DFT results

Task: estimate the DFT (r2SCAN) result for Bi1 Nb3 O9 in P2_1, No. 4 (spin-paired calculation).
Answer: volume 13.1 Å³ per atom

Q: What does r2SCAN+rVV10 give for Pd5InAl2 in Pbam?
A: The volume is 15.1 Å³ per atom.

Task: estimate the r2SCAN+U result for Al1 O32 Ti15 in Cmmm, No. 65.
Answer: volume 10.4 Å³ per atom

Q: What does r2SCAN+rVV10 give for As1 Cd1 Cs1 in P4/nmm, No. 129?
A: The volume is 30.8 Å³ per atom.